DFT results

According to r²SCAN, As substituting for S in MgZn3S4 (space group P-43m) (1 in 16) has a total magnetic moment per cell of 1 Bohr magnetons and a largest local spin magnetic moment μ_spin of 0.359 Bohr magnetons.
According to r²SCAN, the (110) surface of Hf4PdCu (space group P4/mmm) (4.5 Å film) has a mean nearest-neighbor separation of 2.627 Å, a z_max − z_min of the slab's atomic positions of 2.144 Å and a shortest interatomic contact of 2.561 Å.
At the rMS-RPBEl level, a neutral vacancy on the Ta sublattice in Ta₃SrO₆ (space group R3m) (50-atom supercell, referenced to the pure elements) (remark: doubtful: it includes the strain energy of another functional's geometry) shows a formation enthalpy of -1.19 eV.
At the r2SCAN+SOC level, the neutral N interstitial in Ir₃B₂ (space group Fdd2) (simulation box of 30 atoms) shows a D(E) averaged from about 0.4 eV below to about 0.4 eV above E_F of 0.462 states/eV per atom.
According to GGA-PBEsol, a (001)-oriented Nb₃TaO₈ surface (space group Immm) (t_film = 7.0 Å) has a calculated bandgap of 0.00 eV.
At the HSE level, a substitutional Mg impurity at the Ti site in Co₃TaTi₂ (space group P4/mmm) (site fraction 1/8) (remark: doubtful: the cells may be in different spin or electronic states, so their differences needn't come from the stated change) shows a D(E) averaged from about 0.4 eV below to about 0.4 eV above E_F of 0.359 states/eV per atom, a spin polarization around the Fermi energy of 49.38 %, a total magnetic moment per cell of 13.56 Bohr magnetons and a largest local spin magnetic moment μ_spin of 1.683 Bohr magnetons.
At the DFT-LDA level, a (112̄0)-oriented PtTlAsO₆ surface (space group P312) (t_film = 7.6 Å) (remark: doubtful: it includes the strain energy of another functional's geometry) shows a surface formation energy of 1.72 J/m2.
According to PBEsol+DMFT, Ni₄Fe₅Mn (space group P4/mmm) has a largest persistent d-electron local moment in the paramagnet of 2.161 Bohr magnetons and a max. d-shell μ_inst of 2.775 Bohr magnetons.
At the HSE level, a (100)-oriented SnCs₂Cl₄Br₂ surface (space group I4/mmm) (t_film = 7.5 Å) shows a calculated min. direct gap of 3.786 eV.
At the DFT-LDA level, a neutral S-on-Sn antisite defect in SnCd₂S₂Se (space group P3m1) (24-atom supercell, referenced to the pure elements) (remark: doubtful: it includes the strain energy of another functional's geometry) shows a formation enthalpy of 1.62 eV.
According to BEEF-vdW, a neutral Lu vacancy in Lu2ScAlO6 (space group C2/m) (40-atom cell) has a total magnetic moment per cell of 2.999 Bohr magnetons and a largest local spin magnetic moment μ_spin of 0.612 Bohr magnetons.
According to AM05, Pd₂Co₃ (space group P6₃/mmc) has a D(E) averaged from about 0.4 eV below to about 0.4 eV above E_F of 1.007 states/eV per atom, a spin polarization around the Fermi energy of -65.54 % and a largest local spin magnetic moment μ_spin of 1.865 Bohr magnetons.
According to GGA-PBEsol, a neutral vacancy on the Sn sublattice (next to 2 C) in Sn₂Ge₅C (space group Pm) (32-atom supercell, referenced to the pure elements) has a formation enthalpy of 1.55 eV.
According to HSE, a (110)-oriented Ag₈Au surface (space group I4/mmm) (t_film = 6.1 Å) has a calculated bandgap of 0.00 eV.
According to GGA-PBEsol, Co₆MnMo (space group Amm2) (remark: doubtful) has a magnetic moment of 0.10 μB per atom.
According to PET-OMat-S (machine-learned potential), a (001)-oriented GaP surface (space group P4₂/mnm) (t_film = 5.8 Å) has a surface formation energy of 0.70 J/m2. Measurements on GaP (zinc-blende, F-43m) find a surface energy of 1.9 J/m² ((110) face).
At the PBEsol+DMFT level, Pt₂Ni₄Al₉ (space group R3) shows a largest persistent d-electron local moment in the paramagnet of 0.020 Bohr magnetons, a max. d-shell μ_inst of 0.946 Bohr magnetons and a m*/m_band of 1.072.
At the rVV10 level, a substitutional As impurity at the Se site (next to 3 Pt) in Pt₂SnS₂Se₄ (space group C2/m) (site fraction 1/12) shows a D(E) averaged from about 0.4 eV below to about 0.4 eV above E_F of 0.177 states/eV per atom.
At the DFT-LDA level, a substitutional Si impurity at the O site in ZrGeO₄ (space group I4₁/a) (6.25% Si substitution) shows a calculated max. energy gap near E_F of 1.614 eV and a calculated E_LUMO − E_HOMO of 1.614 eV.
At the HSE06+D3(BJ) level, Bi₃S₄ (space group R3̄m) shows a D(E) averaged from about 0.2 eV below to about 0.2 eV above E_F of 0.295 states/eV per atom.
At the OFR2 level, a substitutional B impurity at the C site (site 2 of 8) in WSi₇C₈ (space group Pm) (site fraction 1/16) shows a D(E) averaged from about 0.4 eV below to about 0.4 eV above E_F of 0.176 states/eV per atom.
According to HISS, a (110)-oriented In₂AgSc₃ surface (space group P4/mmm) (t_film = 7.1 Å) has a calculated bandgap of 0.00 eV.
According to r²SCAN, a neutral vacancy on the Yb sublattice in Rh₇Yb₄As₆ (space group Im3̄m) (simulation box of 34 atoms) (remark: 4f moments left out) has a D(E) averaged from about 0.4 eV below to about 0.4 eV above E_F of 0.406 states/eV per atom and a largest local spin magnetic moment μ_spin of 0.000 Bohr magnetons.
At the PET-OMat-S (machine-learned potential) level, NiMnSe₃ (space group R3̄) shows a C44 of 33.84 GPa, a ν_VRH of 0.308, a polycrystalline longitudinal elastic wave velocity v_l of 4.226 km/s, a polycrystalline shear wave velocity of 2.225 km/s and a Debye temperature from elastic wave velocities of 281.2 K.